Calculated properties

hcp Cu in P63/mmc, (0001) surface, 22.7 Å film by WC (remark: doubtful) -> work function φ 4.88 eV [measured: Cu (Fm-3m): work function = 4.6 eV (typical value)]
YAuSn, (10-10)-cut slab, t ≈ 8 Å, outermost Sn atoms replaced with Ga by DFT-PBE -> work function φ 4.39 eV
1T-TiSe2, 2D sheet, 2-layer stack by PBE+rVV10L -> work function φ 5.36 eV
TiNbGe4(110) in F222, no. 22, slab thickness = 4.3 Å by DFT-PBE -> work function φ 4.48 eV
TaNb, (100) film, about 10 Å thick ({100} on the underlying cubic axes), with Ti for the outermost Nb by DFT-PBEsol -> work function φ 3.55 eV
CuAl, (110)-cut slab, t ≈ 10 Å, outermost Al atoms replaced with Sn by PBE+D3 -> work function φ 3.97 eV
ordered Ta0.25Nb0.75, (110)-cut slab, t ≈ 12 Å, outermost Nb atoms replaced with Ag by DFT-PBEsol -> work function φ 4.37 eV
ordered HfTe1.5S1.5, 2D sheet, with +1% equibiaxial strain applied in the sheet plane by DFT (r2SCAN) -> work function φ 4.85 eV
ordered CoGe0.5Si0.5(100) in P21, no. 4, slab thickness = 4.5 Å by DFT-PBE -> work function φ 4.32 eV
Fe3Co2(0001) in R-3m, no. 166, slab thickness = 12.3 Å by DFT-PBEsol -> work function φ 4.47 eV
CoCuSn2 in P-3m1, (11-20) surface, 6.0 Å film by DFT-PBEsol -> work function φ 4.44 eV
Ta3CrTe7Se, 2D sheet by DFT (r2SCAN) (remark: doubtful) -> work function φ 4.59 eV
Hf2CSi(100) in Imm2, no. 44, slab thickness = 9.3 Å by DFT (r2SCAN) -> work function φ 3.79 eV
LaNi2SnSi(100) in I4mm, no. 107, slab thickness = 4.3 Å by DFT-PBEsol -> work function φ 3.50 eV
MoReS4 in Pm, no. 6, 2D sheet, 2-layer stack by PBE+D3(BJ) -> work function φ 4.38 eV
GeSSe in P3m1, sheet, 2 layers by DFT (LDA) (remark: doubtful) -> work function φ 6.26 eV
MgMnMo2N4(11-20) in P-3m1, no. 164, slab thickness = 7.1 Å by DFT-PBEsol -> work function φ 4.10 eV
CoTe2 in Pa-3, (110) surface, 8.9 Å film by DFT-PBE -> work function φ 4.67 eV
gamma-P3N5(100), slab thickness = 6.5 Å by DFT-PBEsol -> work function φ 6.55 eV
SrAlSi in P-6m2, (11-20) surface, 6.4 Å film by r²SCAN+D4 (remark: doubtful) -> work function φ 3.54 eV
TiFe, (110)-cut slab, t ≈ 12 Å, outermost Fe atoms replaced with Cr by AM05 -> work function φ 4.41 eV
CoCuGeSi in Pmn21, (010) surface, 11.3 Å film by DFT-PBE -> work function φ 4.73 eV
delta′-Ti2N in I41/amd, (001) surface, 4.4 Å film by DFT-PBE -> work function φ 3.29 eV
HfC, (001)-cut slab, t ≈ 12 Å, outermost Hf atoms replaced with Zr by DFT-PBE -> work function φ 3.96 eV